Simulation summary

Crystal	Space group	Method	Electric field gradient Vzz at Na [×10²¹ V/m²]	Electric field gradient asymmetry η at the sodium nucleus	Absolute value of eQV_zz/h at the sodium nucleus [MHz]	Highest Na NQR frequency [MHz]
Na2PuO4	Pbam	r²SCAN+U	-0.65	0.48	1.65	0.854